Computed values

bare Co(0001), reaction F* + BF2* → BF3 (ligand's removal by a reducing agent's fragment; following BF3 → BF2* + F*; the grafted B is bonded to two Co of the surface), 0.84 nm² cell | RPBE//r2SCAN+rVV10 (remark: not checked against measurements) | reaction energy (to the separated products) -1.20 eV | reaction energy (to the adsorbed products, before desorption) -0.51 eV | desorption energy of the gaseous product -0.69 eV
HF-mediated Si–N bond cleavage in the Si(NH2)3-NH2 cluster model of SiN_x in water, 1 explicit waters added, 1 mol/L etchant, associative (A) path, not the lowest-lying path found | r2SCAN-D4/SMD//B3LYP-D4 (remark: this method missed its lab check; ωB97M-V's Si-N barriers are far below those from measured etch rates) | Gibbs energy barrier at 25 °C (largest rise from the reactants or any minimum reached first) 19.9 kJ/mol
anatase (TiO2), titanium vacancy, spin magnetic moments of 2 and 1 μB in charge states 0 and -1, respectively, metastable in charge state 0 | HSE06 + one-dimensional multiphonon theory (remark: one charge is never the lowest (negative U); one vibration describes it poorly; other routes probably dominate; such values missed their lab check badly, and real capture can be far faster) | direct multiphonon capture cross-section at 300 K (electron capture at charge 0) 3.5e-20 cm² | direct multiphonon capture cross-section at 150 K (electron capture at charge 0) 2.1e-20 cm² | direct multiphonon capture cross-section at 450 K (electron capture at charge 0) 4.7e-20 cm² | direct multiphonon capture coefficient at 300 K (electron capture at charge 0) 4.4e-13 cm³/s | activation energy of the capture cross-section near 300 K (electron capture at charge 0) 0.02 eV
α-Ga2O3 (R-3c) with Ti on 3.12% of the Ga sites (1.3×10²¹ cm⁻³), periodic array of neutral dopants, at the undoped r2SCAN lattice, site symmetry 1, no spin-orbit coupling | HSE06 on r2SCAN geometries (remark: not checked against measurements; another form is close in energy, and other methods may prefer it) | mean energy of the second-lowest majority-spin Ti d level in the conduction band (above the valence band edge) 8.18 eV | bottom of the second-lowest majority-spin Ti d level in the conduction band (above the valence band edge) 8.12 eV | top of the second-lowest majority-spin Ti d level in the conduction band (above the valence band edge) 8.24 eV | filling of the second-lowest majority-spin Ti d level in the conduction band 0.0 % | share on Ti of the second-lowest majority-spin Ti d level in the conduction band 34 %
InP (F-43m) with Tl on 3.12% of the In sites (6.1×10²⁰ cm⁻³), periodic array of neutral dopants, at the undoped r2SCAN+rVV10 lattice | r2SCAN (remark: not checked against measurements) | mean linear lattice strain if the cell were freed 0.064 % | linear lattice strain per dopant density 1.05 Å³ | calculated change in the band gap from the dopants' lattice strain alone -0.011 eV
Mo3Si (space group Pm-3n), interstitial Pt | r2SCAN | Bader charge of Pt -2.15 e | magnetic moment of Pt 0 μB | relaxation volume 25.1 Å³ | shortest Pt-Si distance 2.14 Å | shortest Pt-Mo distance 2.50 Å
hydroxylated hexagonal La2O3(0001) with 10.0 × 10¹⁴ OH per cm², band of the Mo-O stretch of O bonded to three La and Mo (mixed with the symmetric La-O stretch of O bonded to three La and Mo; one mode per cell) at the reacting site after the step O-H* + MoO2Cl2 → O-MoO2Cl* + HCl, 1.2 nm² supercell | rev-vdW-DF2 (remark: such values missed their lab check in r2SCAN+rVV10; one of several forms of this termination; the product may have lower forms) | harmonic wavenumber 712 cm-1
Si, palladium in an interstitial position, neutral charge state | r2SCAN (remark: rough, as an atom is too loosely held to be harmonic) | on-site force constant of Pd (in any direction) 3.2 eV/Å²
HfN (space group Fm-3m), free-standing 1.12 nm thick (110) film, 7 atomic layers, 300 K, current along [1-10] | r2SCAN (remark: not checked against measurements; magnetic here, unlike the bulk, perhaps spuriously) | ballistic conductance per width 11.1 G₀/nm | ballistic conductance per cross-sectional area 0.774 ×10¹⁵ S/m² | ratio to the bulk's ballistic conductance per area 0.670 | ratio to the bulk's conductivity (at the same constant relaxation time) 0.416 | share of the ballistic conductance in the majority spin channel 56 %
Ni substituting for Ir at the Σ5 (310)[001] symmetric tilt grain boundary in CsCl-type IrAl, most stable site, one solute atom per 0.85 nm² | r2SCAN | shortest Ni-Al distance from the solute 2.44 Å | shortest Ni-Ir distance from the solute 2.54 Å | Bader charge of the Ni solute -0.79 e | Hirshfeld magnetic moment of the Ni solute 0.00 μB | Voronoi volume of the Ni solute 13.9 Å³
overlayer of CH on Al-terminated Ni2Al3(10-11), 1.21 nm² surface supercell | rev-vdW-DF2 | work function (5.8 per nm²) 3.58 eV | mean Bader charge per adsorbate (5.8 per nm²) -2.17 e | work function (8.3 per nm²) 3.83 eV | mean Bader charge per adsorbate (8.3 per nm²) -2.12 e
Au (space group No. 225), F trapped at a vacancy, vacancies in thermal equilibrium, F2 partial pressure of 1 bar, neglecting compound formation | r2SCAN (remark: not checked against measurements; it has a very soft mode at the vacancy, so its vibrations are rough; beyond the dilute limit, so only a formal value) | log10 of the solubility in F atoms per host atom (100 °C) 12.8 | log10 of the solubility in F atoms per host atom (400 °C) 6.1 | log10 of the solubility in F atoms per host atom (800 °C) 3.1
SiO2(101) surface in the α-cristobalite phase with a silanol number of 4.9 OH/nm² (single silanols), etch step (*O)SiF(CH3)2 + HF(g) → *OH + SiF2(CH3)2(g) (HF breaking the last Si-O back bond), 1.63 nm² supercell | transition-state theory on HSE06-D3(BJ)//r2SCAN+rVV10 with a CCSD(T) cluster correction (remark: r2SCAN+rVV10 missed its lab check on barriers) | log10 of the rate of crossing the barrier in s⁻¹ (from the gas at 1 Torr, per free site, 25 °C) -10.6 | log10 of the rate of crossing the barrier in s⁻¹ (from the gas at 1 Torr, per free site, 250 °C) -5.0 | log10 of the rate of crossing the barrier in s⁻¹ (from the gas at 1 Torr, per free site, 600 °C) -1.9 | log10 of the rate constant of crossing the barrier in s⁻¹ (from the adsorbed state, 25 °C) -9.8 | log10 of the rate constant of crossing the barrier in s⁻¹ (from the adsorbed state, 250 °C) 0.0 | log10 of the rate constant of crossing the barrier in s⁻¹ (from the adsorbed state, 600 °C) 5.3
SF6 on the clean rutile SnO2(110) surface, associative (non-dissociative) adsorption at 0.78 nm⁻² | HSE06-D3//r2SCAN+rVV10 (remark: not checked against measurements; depends on the slab's thickness) | adsorption energy (negative if bound) -0.45 eV
gas-phase insertion pathway from TaI5 + SiHCl to Ta(SiHClI)I4 | ωB97X-D3(BJ) (remark: the bond is only partly broken in the product) | reaction entropy at 298 K and 1 bar -172.0 J/(mol K) | zero-point contribution to the reaction enthalpy 10.8 kJ/mol
B diffusion along the coincidence interface of Ru(0001) with N-terminated TiN(111), matched at 16:13 surface cells, rotated by 13.9°, TiN strained by 0.3% and 0.3% | r2SCAN (remark: this method missed its lab check; an idealized interface) | migration barrier of the interstitial B (along [2-1-10]) 1.41 eV | migration barrier of the interstitial B (along [01-10]) 1.41 eV